Simulation summary

According to HSE06 + one-dimensional multiphonon theory, Na on the Hf site in monoclinic hafnium oxide (total spin moment of 1 μB in the -2 charge state and 0 μB in the -3 charge state) (remark: one charge is never the lowest (negative U); the host also self-traps holes; from an extrapolated curve; other routes probably dominate; such values missed their lab check badly, and real capture can be far faster) has a direct multiphonon capture cross-section at 300 K (hole capture at charge -3) of 4e-15 cm², a direct multiphonon capture cross-section at 150 K (hole capture at charge -3) of 9e-15 cm², a direct multiphonon capture cross-section at 450 K (hole capture at charge -3) of 2.3e-15 cm², a direct multiphonon capture coefficient at 300 K (hole capture at charge -3) of 2.6e-08 cm³/s and an activation energy of the capture cross-section near 300 K (hole capture at charge -3) of -0.03 eV.